Simulation summary

## Y$_4$O(NO$_3$)(OH)$_9$ (yttrium oxide hydroxide nitrate) (space group P2$_1$, monoclinic)
r2SCAN results
number of electrons in occupied 2p states per O atom: 4.9
oxygen 2p band centre (filled states only, valence band top at zero): -2.20 eV

## La7Ta3W4O30 (space group P-1)
r2SCAN results
number of electrons in occupied 5d states per La atom: 1.0
lanthanum 5d band centre (filled states only, valence band top at zero): -2.70 eV
number of electrons in occupied 4f states per La atom: 0.2
lanthanum 4f band centre (filled states only, valence band top at zero): -1.62 eV
number of electrons in occupied 5d states per Ta atom: 2.3
tantalum 5d band centre (filled states only, valence band top at zero): -3.08 eV

## LaNi$_6$As$_4$ (space group P$\bar{6}$m2, hexagonal)
r2SCAN results
number of electrons in occupied 5d states per La atom: 2.5
number of electrons in occupied 4f states per La atom: 0.2
lanthanum 4f band centre (filled states only, Fermi level at zero): -2.43 eV
number of electrons in occupied 3d states per Ni atom: 8.9
nickel 3d band centre (filled states only, Fermi level at zero): -2.13 eV
number of electrons in occupied 4s states per As atom: 1.6

## IrGe$_4$ (space group P3$_1$21, trigonal)
r2SCAN results
number of electrons in occupied 5d states per Ir atom: 8.0
iridium 5d band centre (filled states only, Fermi level at zero): -3.55 eV
number of electrons in occupied 4s states per Ge atom: 1.5
germanium 4s band centre (filled states only, Fermi level at zero): -8.37 eV
number of electrons in occupied 4p states per Ge atom: 2.5
germanium 4p band centre (filled states only, Fermi level at zero): -4.03 eV

## KPu(PO$_4$)$_2$ (space group C2/m, monoclinic)
r2SCAN+U results
number of electrons in occupied 3p states per K atom: 6.0
potassium 3p band centre (filled states only, valence band top at zero): -10.79 eV
number of electrons in occupied 6d states per Pu atom: 1.5
plutonium 6d band centre (filled states only, valence band top at zero): -4.37 eV
number of electrons in occupied 5f states per Pu atom: 4.6
plutonium 5f band centre (filled states only, valence band top at zero): -2.25 eV

## Zr$_2$RuPtSb$_2$ (space group I$\bar{4}$2d, tetragonal)
r2SCAN results
number of electrons in occupied 5s states per Sb atom: 1.5
antimony 5s band centre (filled states only, valence band top at zero): -9.91 eV
number of electrons in occupied 5p states per Sb atom: 3.6
antimony 5p band centre (filled states only, valence band top at zero): -3.30 eV

## Tl$_3$Pu$_2$HfS$_6$ (space group C2/m, monoclinic)
r2SCAN+rVV10 results
number of electrons in occupied 5d states per Hf atom: 2.6
number of electrons in occupied 3p states per S atom: 4.5
sulfur 3p band centre (filled states only, Fermi level at zero): -4.13 eV

## FeRu3 (space group Pmm2)
r2SCAN results
number of electrons in occupied 3d states per Fe atom: 6.6
iron 3d band centre (filled states only, Fermi level at zero): -3.14 eV
number of electrons in occupied 4d states per Ru atom: 7.2
ruthenium 4d band centre (filled states only, Fermi level at zero): -3.22 eV

## SrYPd$_2$In$_4$ (space group Amm2, orthorhombic)
r2SCAN results
number of electrons in occupied 4d states per Y atom: 1.9
yttrium 4d band centre (filled states only, Fermi level at zero): -2.29 eV
number of electrons in occupied 4d states per Pd atom: 9.4
palladium 4d band centre (filled states only, Fermi level at zero): -3.29 eV
number of electrons in occupied 5s states per In atom: 1.2
indium 5s band centre (filled states only, Fermi level at zero): -5.82 eV

## NaSO$_2$ (space group P2/c, monoclinic)
r2SCAN results
number of electrons in occupied 3p states per S atom: 2.5
sulfur 3p band centre (filled states only, valence band top at zero): -5.55 eV
number of electrons in occupied 2p states per O atom: 4.8
oxygen 2p band centre (filled states only, valence band top at zero): -4.38 eV

## BaSrMnTe$_3$ (space group Cmcm, orthorhombic)
r2SCAN+rVV10 results
number of electrons in occupied 5p states per Te atom: 5.2
tellurium 5p band centre (filled states only, valence band top at zero): -1.51 eV

## SrBe2AsP (space group I4mm)
r2SCAN results
number of electrons in occupied 4s states per As atom: 1.4
arsenic 4s band centre (filled states only, valence band top at zero): -10.55 eV
number of electrons in occupied 4p states per As atom: 4.1
arsenic 4p band centre (filled states only, valence band top at zero): -2.75 eV
number of electrons in occupied 3p states per P atom: 4.1
phosphorus 3p band centre (filled states only, valence band top at zero): -3.03 eV

## Li2NiP4O12 (space group Cc)
r2SCAN+U results
number of electrons in occupied 3d states per Ni atom: 8.2
nickel 3d band centre (filled states only, valence band top at zero): -1.71 eV
number of electrons in occupied 3p states per P atom: 1.1
phosphorus 3p band centre (filled states only, valence band top at zero): -5.84 eV
number of electrons in occupied 2p states per O atom: 5.1
oxygen 2p band centre (filled states only, valence band top at zero): -3.03 eV

## CrTiS3 (space group R-3)
r2SCAN results
number of electrons in occupied 3d states per Cr atom: 4.7
chromium 3d band centre (filled states only, Fermi level at zero): -3.00 eV
number of electrons in occupied 3d states per Ti atom: 2.7
titanium 3d band centre (filled states only, Fermi level at zero): -3.12 eV
number of electrons in occupied 3p states per S atom: 4.7
sulfur 3p band centre (filled states only, Fermi level at zero): -3.95 eV

## La$_3$Rh$_4$Ge$_4$ (space group Immm, orthorhombic)
r2SCAN results
number of electrons in occupied 5d states per La atom: 2.0
lanthanum 5d band centre (filled states only, Fermi level at zero): -2.57 eV
number of electrons in occupied 4f states per La atom: 0.2
lanthanum 4f band centre (filled states only, Fermi level at zero): -1.73 eV
number of electrons in occupied 4d states per Rh atom: 8.4
rhodium 4d band centre (filled states only, Fermi level at zero): -2.61 eV

## FeTiV4O12 (space group C2)
r2SCAN+U results
number of electrons in occupied 2p states per O atom: 4.8
oxygen 2p band centre (filled states only, valence band top at zero): -4.06 eV